Within r²SCAN+U, spinel In2MnO4 is found to have a vibrational Helmholtz energy A_vib at 50 K of 59 meV per atom, a vibrational Helmholtz energy A_vib at 100 K of 57 meV per atom, a vibrational Helmholtz energy A_vib at 200 K of 47 meV per atom, a vibrational Helmholtz energy A_vib at 298 K of 30 meV per atom, a vibrational Helmholtz energy A_vib at 600 K of -62 meV per atom and a vibrational Helmholtz energy A_vib at 1000 K of -241 meV per atom.